Fe2Ta in Fd-3m by SevenNet-0 (machine-learned potential) => lowest optical phonon at the zone centre (negative if imaginary) 83.63 cm⁻¹
AlInN2 in R-3m by PBE => lowest optical phonon at the zone centre (negative if imaginary) 176.5 cm⁻¹